AlIn<sub>5</sub>P<sub>6</sub> (space group P3m1, no. 156) by PET-OMAD-S (machine-learned potential) => shear modulus (Hill average) 31.22 GPa, Young's modulus (Hill average) 80.95 GPa, elastic constant C11 109.7 GPa, elastic constant C12 48.17 GPa, elastic constant C13 38.51 GPa, elastic constant C33 126.9 GPa
Ga<sub>2</sub>Pd<sub>2</sub>SrBa (space group P-3m1, no. 164) by MACE-MPA-0 (machine-learned potential) => shear modulus (Hill average) 14.64 GPa, Young's modulus (Hill average) 39.64 GPa, elastic constant C11 77.41 GPa, elastic constant C12 55.26 GPa, elastic constant C13 31.53 GPa, elastic constant C33 46.38 GPa
AuNa<sub>2</sub>KS<sub>2</sub> (space group Pnnm, no. 58) by PBEsol => shear modulus (Hill average) 6.54 GPa, Young's modulus (Hill average) 17.20 GPa, Poisson's ratio (Hill average) 0.314, longitudinal speed of sound in a polycrystal 2.645 km/s, transverse speed of sound in a polycrystal 1.377 km/s
zinc-blende Si<sub>0.5</sub>Ge<sub>0.5</sub>, at 4.5 GPa by PET-OMAD-S (machine-learned potential) => shear modulus (Hill average) 46.82 GPa, Young's modulus (Hill average) 120.9 GPa, elastic constant C11 140.0 GPa, elastic constant C12 75.08 GPa, elastic constant C44 59.82 GPa, Poisson's ratio (Hill average) 0.292
Ir<sub>4</sub>PtNb (space group F-43m, no. 216) by PET-OMat-S (machine-learned potential) => shear modulus (Hill average) 98.38 GPa, Young's modulus (Hill average) 263.2 GPa, elastic constant C11 381.9 GPa, elastic constant C12 214.2 GPa, elastic constant C44 109.5 GPa, Poisson's ratio (Hill average) 0.338
NiRb<sub>2</sub>Br<sub>5</sub> (space group I4mm, no. 107) by SevenNet-l3i5 (machine-learned potential) => shear modulus (Hill average) 3.70 GPa, Young's modulus (Hill average) 10.00 GPa, elastic constant C11 16.63 GPa, elastic constant C12 8.00 GPa, elastic constant C13 9.46 GPa, elastic constant C33 15.31 GPa
Ga<sub>3</sub>Hg<sub>3</sub>TeSe<sub>2</sub>I<sub>3</sub> (space group P31m, no. 157) by PET-MAD-S 1.6+D3(BJ) (machine-learned potential) => shear modulus (Hill average) 14.49 GPa, Young's modulus (Hill average) 36.50 GPa, highest zone-centre vibration of the computed cell 254.3 cm⁻¹, energy of mixing from HgGaTeI and HgGaSeI in the P3m1 structure -0.059 meV/atom, Poisson's ratio (Hill average) 0.260
Al<sub>3</sub>GaB<sub>2</sub>As<sub>6</sub> (space group P3m1, no. 156) by PET-OMAD-S (machine-learned potential) => shear modulus (Hill average) 44.07 GPa, Young's modulus (Hill average) 111.7 GPa, elastic constant C11 138.0 GPa, elastic constant C12 48.95 GPa, elastic constant C13 42.80 GPa, elastic constant C33 177.2 GPa
ZrScSi<sub>2</sub>As<sub>2</sub> (space group P4mm, no. 99) by PET-MAD-S 1.6 (machine-learned potential) => shear modulus (Hill average) 32.92 GPa, Young's modulus (Hill average) 88.71 GPa, elastic constant C11 184.5 GPa, elastic constant C12 53.91 GPa, elastic constant C13 65.43 GPa, elastic constant C33 137.5 GPa
Ni<sub>6</sub>GeSi<sub>2</sub> (space group P-6, no. 174) by SevenNet-l3i5 (machine-learned potential) (remark: doubtful: it relaxed to a cell whose proportions differ from the given one's by over 8%) => shear modulus (Hill average) 41.47 GPa, Young's modulus (Hill average) 114.9 GPa, elastic constant C11 255.4 GPa, elastic constant C12 144.8 GPa, elastic constant C13 163.5 GPa, elastic constant C33 157.3 GPa
InAgZr (space group P6<sub>3</sub>/mmc, no. 194) by SevenNet-l3i5 (machine-learned potential) => shear modulus (Hill average) 28.62 GPa, Young's modulus (Hill average) 78.62 GPa, Poisson's ratio (Hill average) 0.374, longitudinal speed of sound in a polycrystal 4.114 km/s, transverse speed of sound in a polycrystal 1.848 km/s, elastic Debye temperature 225.9 K
SnHf<sub>3</sub>Se<sub>8</sub> (space group P2, no. 3) by MACE-MPA-0 (machine-learned potential) => shear modulus (Hill average) 19.53 GPa, Young's modulus (Hill average) 51.10 GPa, Poisson's ratio (Hill average) 0.308, longitudinal speed of sound in a polycrystal 3.185 km/s, transverse speed of sound in a polycrystal 1.678 km/s, elastic Debye temperature 189.4 K